Simulation summary

crystal, space group, system, method, remark, result
Sn3Te, P4/mmm, -, WC, doubtful, density of states within about 0.2 eV of the Fermi energy 0.503 states/eV per atom; average Fermi velocity 7.735 10⁵ m/s
Ti4C2SbAs, P-6m2, -, DFT (r2SCAN), -, density of states within about 0.2 eV of the Fermi energy 0.527 states/eV per atom
Lu2Pt2Al, Immm, -, r²SCAN-L, -, density of states within about 0.2 eV of the Fermi energy 0.591 states/eV per atom
NbSiC2, R3m, -, TASK, -, density of states within about 0.2 eV of the Fermi energy 0.421 states/eV per atom; average Fermi velocity 3.528 10⁵ m/s
Nb2B3, Imm2, on the lattice of W2B3, r²SCAN-L, -, density of states within about 0.2 eV of the Fermi energy 0.433 states/eV per atom
Ba2SrCa, P4mm, -, DFT (LDA), -, density of states within about 0.2 eV of the Fermi energy 1.276 states/eV per atom; average Fermi velocity 2.240 10⁵ m/s
VMoSi2, Pmm2, -, DFT-PBEsol, -, density of states within about 0.2 eV of the Fermi energy 0.670 states/eV per atom; average Fermi velocity 3.758 10⁵ m/s; GH 56.18 GPa; modulus of elasticity (Hill average) 153.8 GPa; ħω_p (directional average) 4.927 eV; ρ × λ (directional average) 9.470 10⁻¹⁶ Ω m²
PdGaAl, F-43m, -, DFT (LDA), -, density of states within about 0.2 eV of the Fermi energy 0.368 states/eV per atom; average Fermi velocity 11.02 10⁵ m/s